Formula  Symmetry  System  Method  Remark  Result
amorphous WO3 with 4.1 OH per nm² (a model of tungsten's native oxide) versus amorphous Si3N4 with 4.3 NH2 and 4.3 NH per nm²  -  initial uptake of tris(acetylacetonato)ruthenium with no inhibitor, gas-phase precursor at a pressure of 10 Pa  transition-state theory on rev-vdW-DF2//r2SCAN+rVV10 (no better than guessing on published processes)  this method missed its lab check on sticking probabilities; first steps on ideal surfaces, not a film's selectivity; one patch of a glass that a learned potential made; the slab has a lower form; this approach missed its lab check on selectivity; uptake on oxidised W may be too high  log₁₀(r(oxidised W)/r(Si<sub>3</sub>N<sub>4</sub>)), T = 150 °C 12.2; log₁₀(r(oxidised W)/r(Si<sub>3</sub>N<sub>4</sub>)), T = 250 °C 9.9; log₁₀(r(oxidised W)/r(Si<sub>3</sub>N<sub>4</sub>)), T = 350 °C 8.3
tetragonal trimolybdenum phosphide  #121  -  optB88-vdW//rev-vdW-DF2  not checked against measurements  ΔG<sub>f</sub> at T = 200 °C (harmonic, reference states: solid Mo, black P) -0.311 eV/atom; ΔG<sub>f</sub> at T = 300 °C (harmonic, reference states: solid Mo, black P) -0.311 eV/atom; ΔG<sub>f</sub> at T = 400 °C (harmonic, reference states: solid Mo, black P) -0.311 eV/atom
the gas-phase reaction GeCl3I → GeCl2I + Cl  -  -  r2SCAN-D4//PBE0-D3(BJ)  -  enthalpy of bond dissociation at 298 K 346.7 kJ/mol
gas-phase dissociation BMe2(OEt) → BMe(OEt) + CH3  -  -  B2GP-PLYP-D3(BJ)//ωB97X-D3(BJ)  not checked against measurements  energy required to break the bond at T = 0 K 4.26 eV
H-covered Si(100)-p(2×1) with all dimers doubly occupied (one H per dimer Si)  -  Cl atom (bonded to Si of the surface; one of 2 alike) of reacted Cl2 (split into 2 × Cl (on Si)), surface coverage 0.85 nm⁻²  HSE06 ΔSCF on r2SCAN+rVV10 geometries  not checked against measurements; other products may be lower  BE(Cl 2p3/2) − BE(Cl 2p3/2, Cl bonded to Cl in Cl<sub>2</sub> gas) -4.04 eV
H<sub>2</sub>O<sub>2</sub> + In(OH)<sub>2</sub>(NHIn(OH)<sub>2</sub>(H<sub>2</sub>O))(H<sub>2</sub>O) → In(OH)<sub>2</sub>(OOH)(H<sub>2</sub>O) + In(OH)<sub>2</sub>(NH<sub>2</sub>)(H<sub>2</sub>O) in aqueous solution  -  1 mol dm⁻³ in pure water, undissociated forms, no explicit solvent  DLPNO-CCSD(T)/CBS//B3LYP-D4 plus ωB97M-V/SMD solvation  checked against only a few measurements  Gibbs free energy of reaction at 25 °C 6.7 kJ/mol
the reaction Mo(OH)Cl3* → MoCl3* + OH* on Mo(110)  -  -  r2SCAN+rVV10//rev-vdW-DF2  this method puts whole depositions too far uphill  reaction energy relative to isolated adsorbed species, without coadsorbate interactions 0.41 eV
Ta(NH<sub>3</sub>)I<sub>2</sub> adsorbed on the N termination of epsilon-TaN(10-11)  -  -  rev-vdW-DF2  some starts fell apart, so it may be short-lived  minimum adsorbate–surface Ta–N distance 2.02 angstrom; nearest-neighbor distance from adsorbate Ta to surface Ta 2.66 angstrom; minimum adsorbate–surface I–Ta distance 2.96 angstrom; longest Ta-I bond length in the adsorbate 2.99 angstrom; d_Ta–N of the adsorbed species 2.32 angstrom; longest N-H bond length in the adsorbate 1.03 angstrom
amorphous ternary oxide containing indium and zinc in a mole ratio of 1 to 3  -  O atom (neighbours Zn at 1.96 Å (which has 4 O), Zn at 2.05 Å (4 O), In at 2.07 Å (5 O), Zn at 2.36 Å (5 O), Zn at 2.44 Å (5 O)), non-defective cell, melt-quench realization 2  r2SCAN ΔSCF  not checked against measurements; a learned potential made the glass  oxygen 1s core-level binding energy minus its mean value in the film without defects 0.06 eV
non-crystalline In–Ga–Zn oxide with [In]:[Ga]:[Zn] = 1:4:1  -  Zn atom (with a share of the trapped electrons; neighbours O at 1.94, 1.97 and 2.19 Å; nearest metal Ga at 2.37 Å; 2.88 Å from the defect) at interstitial H (charge -1; as a hydroxyl; nearest metals Ga at 2.4 Å, Ga at 2.4 Å, Ga at 2.4 Å, Ga at 2.5 Å and Ga at 2.8 Å)  DFT-r2SCAN  such values missed their lab check; a learned potential made the glass; it may ionize in a larger cell; metals trap two of the electrons, and in HSE06 such forms are almost never as stable as charge +1  QCC C_Q for Zn-67 20.1 MHz; EFG asymmetry parameter η 0.48
electron-impact ion-pair formation from gas-phase MoF<sub>4</sub> giving MoF<sub>3</sub>⁺ and F⁻  -  -  ωB97M-V//ωB97X-D3(BJ)  not checked against measurements  0 K thermochemical threshold energy 10.69 eV
*SiClI<sub>2</sub> → *SiClI + *I on the Co/Si-terminated CoSi(100) facet  -  -  r2SCAN+rVV10//rev-vdW-DF2  not checked against measurements; the slab's lower magnetic state isn't used  reaction energy relative to isolated adsorbed species, without coadsorbate interactions -0.17 eV
gas-phase reaction TiCp(NEtMe)3 → TiCp(NEtMe)2 + NEtMe  -  -  a collision-limit estimate on ωB97M-V//PBE0-D3(BJ)  not checked against measurements  log₁₀ of the upper-bound high-pressure-limit rate coefficient in s⁻¹ at 200 °C -7.3; log₁₀ of the upper-bound high-pressure-limit rate coefficient in s⁻¹ at 300 °C -2.4; log₁₀ of the upper-bound high-pressure-limit rate coefficient in s⁻¹ at 400 °C 1.1
six-coordinated surface site of GaF<sub>3</sub>(01-12)  -  reaction GaCl* + 2 F* → Ga vacancy + GaF2Cl(g) at a top Ga atom (originally bonded to 6 F), in-plane supercell area: 2.01 nm2  rev-vdW-DF2//r2SCAN+rVV10  not checked against measurements  energy change on desorption of the etch product 3.46 eV
m-phase HfO<sub>2</sub>(001) contacted on both sides by Ti<sub>3</sub>AlC(001)  -  model's 49 O atoms bonded to three Hf in the monoclinic HfO2(001) in a stack  PBEsol on r2SCAN geometries  atoms' shifts narrowly missed their lab check; one small model of the interface; the stack's own moments are left out; the shift's zero is unsure by a few tenths of an eV  average oxygen 1s binding-energy shift without final-state effects, measured from the mean line position in monoclinic HfO<sub>2</sub>(001) at a distance of 3 to 5.5 Å from the metal -0.22 eV; minimum initial-state O 1s core-level shift relative to the mean line position 3 to 5.5 Å from the metal in monoclinic HfO<sub>2</sub>(001) -0.39 eV; maximum initial-state O 1s core-level shift relative to the mean line in monoclinic HfO<sub>2</sub>(001) at 3 to 5.5 Å from the metal 0.00 eV
non-crystalline InGaZnO<sub>4</sub> formed by cooling at 270 kelvin per picosecond  -  O atom (bonded to 2 In and 1 Ga; 2.39 Å from the defect) at an O vacancy (charge 0; the missing O was bonded to 3 In and 1 Ga; nearest metals In at 1.5 Å, In at 2.1 Å, In at 2.4 Å, Ga at 2.8 Å and In at 3.7 Å)  LAK on r2SCAN geometries  such values missed their lab check; a learned potential made the glass  nuclear quadrupole coupling constant C_Q of ¹⁷O 3.64 MHz